crystal	symmetry	method	volume per atom [Å3/atom]
Ti4Mn4AlH2	Cmcm	r²SCAN	12.6